Calculated properties

- F-terminated α-Al2O3(0001) (10.2 F/nm²), reaction Al(NH2)* + F* + NH3(g) → Al(NH2)2* + HF(g) at a top Al atom (originally bonded to 3 F and 3 O), restructured surface, 1.37 nm² supercell: HSE06-D3(BJ)//r2SCAN+rVV10 (remark: not checked against measurements; the surface has many rebuilt forms, and lower ones may exist) reaction energy of the ligand's uptake 0.06 eV
- gaseous GaH2(NHtBu), name: (tert-butylamido)dihydridogallium: binary-encounter-Bethe (BEB) theory on G0W0 levels//ωB97X-D3(BJ) (remark: not checked against measurements) electron-impact ionization rate coefficient (Maxwellian electrons, kT = 2 eV) 4.3e-16 m³/s, electron-impact ionization rate coefficient (Maxwellian electrons, kT = 3 eV) 3.5e-15 m³/s, electron-impact ionization rate coefficient (Maxwellian electrons, kT = 5 eV) 2.4e-14 m³/s, electron-impact ionization rate coefficient (Maxwellian electrons, kT = 10 eV) 1.2e-13 m³/s
- Ge-Ge + N complex at a regular bond near the GeO2/Ge(001) interface, Ge side of interface 1, d = 1.1 Å: DFT (r2SCAN) (remark: one site in one model; a nearby site is lower; a lower state of another sort isn't counted; not checked against measurements) binding energy (positive if bound) relative to a free N atom (Fermi level at the CBM of Ge) 3.58 eV
- Si_Sn defect in a free-standing SnO monolayer: dielectric-dependent range-separated hybrid r2SCAN (remark: the same atoms are lower as another defect; such values missed their lab check) transition level above valence band (+1/0) 2.86 eV, transition level below conduction band (+1/0) 2.76 eV, transition level relative to the vacuum level (+1/0) -4.20 eV, transition level above valence band (0/-1) 4.13 eV, transition level below conduction band (0/-1) 1.49 eV, transition level relative to the vacuum level (0/-1) -2.93 eV
- wurtzite GaN (P63mc), In on Ga's site next to Mn on Ga's site, charge -1, spin 5/2, about Cs symmetry, nucleus: Ga with 4 N at 1.90 to 1.96 Å, 3.16 Å from the atom with the most spin, mean of 2 alike: PBEsol on HSE06 geometries (remark: the isotropic part lacks core polarization) isotropic ⁶⁹Ga hyperfine coupling a 10.8 MHz, axial ⁶⁹Ga hyperfine coupling b (A∥ = a + 2b) 0.57 MHz
- N-terminated ε-TaN(10-11) with one Ta atom 3.3 Å below the surface replaced by Hf: RPBE on rescaled rev-vdW-DF2 geometries (remark: the same calculation in rev-vdW-DF2 missed its lab check on pure metals) substitution energy (Hf taken from solid Hf, Ta returned to solid Ta) -0.60 eV
- antipolar orthorhombic (Pbca) ZrO2 with Y on 6.25% of the cation sites and H on 3.12% of the anion sites, stress-free, one quasi-random Zr30Y2O62H2 cell: r2SCAN+rVV10 mean Bader charge of Y 2.22 e, mean Bader charge of Zr 2.68 e, mean Bader charge of O -1.35 e, mean Bader charge of H -0.66 e
- bare Ag(111), ordered monolayer of the alcohol C10H5F17O (R-OH → RO* + ½ H2, R = 1H,1H,2H,2H-perfluorodecyl), 2.32 molecules per nm², 1 per cell: rev-vdW-DF2 (remark: this kind of calculation missed its lab check; such tilts were far too large) tilt of the tails from the surface normal 58 degrees
- a-InGaZnO (In:Ga:Zn = 2:1:2), O atom (neighbours Ga at 1.90 Å (which has 4 O), Zn at 2.07 Å (5 O), In at 2.08 Å (4 O), Zn at 2.08 Å (3 O); 2.57 Å from the defect) at interstitial H (charge -1; as H on metal; nearest metals Zn at 1.6 Å, In at 2.1 Å, In at 2.6 Å, In at 3.0 Å and In at 3.4 Å): r2SCAN ΔSCF (remark: not checked against measurements; a learned potential made the glass; usually not the lowest form at this charge; without the cell's charged background, about 0.2 eV higher per unit of positive charge) core-level O 1s binding-energy shift (relative to its element's mean in the defect-free film) -0.04 eV
- InAl3P4 (P-43m), substitutional W impurity at the Al site (W_{Al}), ordered alloy: hybrid DFT (HSE06) emission width at 300 K (hole capture at charge 0) 0.25 eV
- EtOH adsorbed on α-cristobalite SiO2(101) with 4.9 Si-H per nm², molecular adsorption, coverage 0.61 nm⁻²: r2SCAN+rVV10 (remark: not checked against measurements) adsorption energy (negative if bound) -0.37 eV
- an NbOI2-type monolayer of TiOCl2, uniform polarization reversal at fixed lattice: HSE06 on r2SCAN+rVV10 geometries (remark: not checked against measurements; not at this method's own saddle) switching barrier 171.67 meV per 8-atom cell